transition-state theory on r²SCAN+rVV10 gives tetrakis(dimethylamido)hafnium adsorbed on a full inhibitor layer of trimethoxy(phenyl)silane (bound by SiPh(OMe)3 + H* → SiC8H11O2* + CH4O; 2.1 per nm²) on amorphous SiO2 with 4.1 OH per nm² (1.45 nm² cell, gas at 10 Pa) (remark: not checked against measurements; one patch of a glass that a learned potential made; the slab has a lower form; with estimated vibrations) a base-10 logarithm of the equilibrium fractional coverage of the intact adsorbate at 250 °C, without reactions of -7.7.

transition-state theory on rev-vdW-DF2//r²SCAN+rVV10 gives (1,3-cyclohexadiene)(p-cymene)ruthenium adsorbed on a full inhibitor layer of bis(dimethylamino)dimethylsilane (bound by SiMe2(NMe2)2 → SiC6H17N2* + ½ H2; 1.9 per nm²) on bare Ru(0001) (1.57 nm² cell, gas at 10 Pa) (remark: not checked against measurements; with estimated vibrations) a base-10 logarithm of the equilibrium fractional coverage of the intact adsorbate at 250 °C, without reactions of -9.8.

transition-state theory on rev-vdW-DF2//r²SCAN+rVV10 gives methanethiol adsorbed on amorphous Si3N4 with 4.3 NH2 and 4.3 NH per nm² (1.16 nm² cell, gas at 10 Pa) (remark: not checked against measurements; one patch of a glass that a learned potential made; the slab has a lower form) a base-10 logarithm of the equilibrium fractional coverage of the intact adsorbate at 250 °C, without reactions of -6.8.